Computed values

BaSrO4 [Pmn21]; r2SCAN meta-GGA; average electron effective mass: 1.04 m_e
trigonal ordered WSe1.25Te0.75 [P3m1, no. 156], neutral native Te interstitial, 36-atom cell, from the pure elements; rev-vdW-DF2 (remark: doubtful: it includes the strain energy of another functional's geometry); defect formation energy: 3.53 eV
face-centered cubic Pd, (0 0 1) slab, 9.7 Å film; PET-OMat-S (machine-learned potential); E_surf: 1.48 J/m² [measured: Pd (fcc, Fm-3m): mean surface energy = 2.1 J/m²]
Mg2CdO3 [P-3m1], N substituting for O (next to 3 Cd and 3 Mg), 1 in 12; GGA-PBE (remark: doubtful); net spin magnetisation per cell: 1 Bohr magnetons; largest on-site spin moment: 0.437 Bohr magnetons
orthorhombic MgTi2O4 [Cmcm, no. 63]; MACE-MPA-0 (machine-learned potential); formation energy: -2.95 eV per atom
monoclinic Pd2Ni5 [C2/m, no. 12], (1 0 0) slab, 4.2 Å film; PET-OMat-S (machine-learned potential); E_surf: 1.95 J/m²
ordered PbSe0.5S0.5, two-dimensional crystal; HSE06@PBE; ionization potential: 4.66 eV
tetragonal Ni3Al2 [P4/mmm, no. 123], Ni-site Pd (next to 4 Al and 10 Ni), 1 in 24; GGA-PBEsol; a: 2.876 angstrom; lattice parameter c: 13.97 angstrom; mean dopant-site bond length (CN = 14): 2.651 angstrom; lattice volume change on a per-atom basis: 1.036 %
Y2Sc2InN5 [I4/mmm], (110) surface, 9.5 Å film; r2SCAN+rVV10; ionization potential: 3.63 eV
Al2O3, thin film exposing the (0001) face, about 9 Å thick, with Ga for the outermost Al; HSE06 hybrid DFT; calculated direct band gap: 5.600 eV
tetragonal ordered InAs0.25P0.5Sb0.25 [I-42m, no. 121]; GGA-PBEsol; formation energy: -0.14 eV per atom
orthorhombic ordered PbSe0.5Te0.5 [Pmc21, no. 26], (0 1 0) slab, 7.5 Å film; CHGNet 0.3.0 (machine-learned potential); E_surf: 0.17 J/m²